Simulation summary

Crystal & Space group & Functional & Reflectance at a wavelength of 450 nm [%] & Reflectance at a wavelength of 550 nm [%] & Reflectance at a wavelength of 633 nm [%] & Reflectance at a wavelength of 650 nm [%] \\
\hline
Ga$_{4}$Cu$_{3}$RhSr$_{2}$ & P$\bar{4}$m2 & r2SCAN & 60 & 66 & 72 & 72 \\